Within rev-vdW-DF2, solid Fe(C9H11O)(C5H5) (C9H11O has SMILES CCCC([O-])=C1C=CC=C1) (molecular crystal, space group P212121, 4 formula units per primitive cell) (remark: this method missed its lab check on differences between like compounds; melting and decomposition are ignored; this method overstates metal-organics' vapor pressures, on average over tenfold; this functional's sublimation energies depend on the pseudopotentials) is found to have a log10 of the vapor pressure in Pa (25 °C) of -2.5, a log10 of the vapor pressure in Pa (75 °C) of 0.2, a log10 of the vapor pressure in Pa (125 °C) of 2.3, a log10 of the vapor pressure in Pa (175 °C) of 3.9 and a sublimation temperature at a vapor pressure of 1 Torr of 394 K. Within HSE06, Rh on Pb's site in galena (PbS) (Fm-3m) (remark: spin-orbit coupling matters here, and is left out; less sure for a partly filled d or f shell; this method missed its lab check) is found to have a transition level above valence band (+1/0) of 0.48 eV and a transition level below conduction band (+1/0) of 0.32 eV. CHF₃ adsorption on GaN(0001) covered by NH₂ on 0.75 and NH₃ on 0.25 of the top Ga atoms (coverage 0.95 per nm², intact) was studied in rev-vdW-DF2//r2SCAN+rVV10 (remark: not checked against measurements; the slab has an unscreened polarization field), where its adsorption energy (negative if bound) equals -0.20 eV. Within HSE06, Be_Si in 4H-CSi (4H polytype, charge -1, spin 1/2, on the hexagonal site of Si, about Cs symmetry) is found to have a net spin on all the Be atoms of 0.05 electrons, a net spin on all the C atoms of 0.90 electrons and a net spin on all the Si atoms of 0.04 electrons.